Calculated properties

Formula & Symmetry & System & Method & Result \\
\hline
Cd3SeTe2 & #156 & -3.6% uniaxial strain along [0001], other dimensions held & DFT (LDA) & strain energy 10.59 meV per atom; uniaxial stress (tension positive) -2.872 GPa \\
Co3NiSiPb & #156 & -0.5% uniaxial strain along [0001] & MACE-MPA-0 (machine-learned potential) & strain energy 0.015 meV per atom; uniaxial stress (tension positive) -0.063 GPa \\
Si3CGe2 & #8 & +2% biaxial strain in the (010) plane & PET-OMat-S (machine-learned potential) & strain energy 8.673 meV per atom; direction-averaged in-plane stress σ_ip (positive for tension) 3.902 GPa \\
Cd3S2Se & #156 & -1.5% biaxial strain in the (0001) plane & Stillinger-Weber (force field) & strain energy 4.781 meV per atom; direction-averaged in-plane stress σ_ip (positive for tension) -2.027 GPa \\
Al6GaSb7 & #119 & +1% biaxial strain in the (001) plane, other dimensions held & PET-OMat-S (machine-learned potential) & strain energy 2.035 meV per atom; direction-averaged in-plane stress σ_ip (positive for tension) 1.048 GPa \\
BiBa4Sb & #107 & -3% biaxial strain in the (001) plane, other dimensions held & PET-OMat-S (machine-learned potential) & strain energy 12.37 meV per atom; direction-averaged in-plane stress σ_ip (positive for tension) -1.560 GPa \\
arsenic tritelluride & - & two-dimensional (2D) nanosheet, +0.8% biaxial strain in its plane & CHGNet 0.3.0 (machine-learned potential) & strain energy 0.125 meV per atom; mean in-plane 2D stress (positive = tensile) 0.066 N/m \\
Sb4S3SeTe2 & - & two-dimensional (2D) nanosheet, +4% uniaxial strain along a shortest lattice vector, other dimensions held & PET-OMat-S (machine-learned potential) & strain energy 8.208 meV per atom; σ_2D (uniaxial, tensile positive) 2.174 N/m \\
iron trigallide & #136 & -1.5% biaxial strain in the (001) plane & DFT-PBE & strain energy 4.650 meV per atom; direction-averaged in-plane stress σ_ip (positive for tension) -2.970 GPa \\
SnSiS2Se2 & - & sheet, -1.2% biaxial strain in its plane & DFT-PBEsol & strain energy 3.946 meV per atom; mean in-plane 2D stress (positive = tensile) -1.378 N/m \\
gallium(II) sulfide & #187 & +1.5% biaxial strain in the (0001) plane & CHGNet 0.3.0+D3(BJ) (machine-learned potential) & strain energy 3.192 meV per atom; direction-averaged in-plane stress σ_ip (positive for tension) 1.497 GPa \\
geikielite (magnesium metatitanate) & #148 & -3% uniaxial strain along [11-20] & DFT-PBEsol & strain energy 7.398 meV per atom; uniaxial stress (tension positive) -7.299 GPa \\